Simulation summary

We ran GGA-PBEsol on the Mo-doped Σ3 (112)[1-10] symmetric tilt grain boundary of fcc Ir (areal solute density 1.38 atoms/nm²) (remark: the same calculation in r2SCAN missed its lab check; the solute's site lies off the boundary plane) and found that its minimum segregation energy over all sites, relative to the most stable bulk Ir site (negative if bound) is 0.08 eV.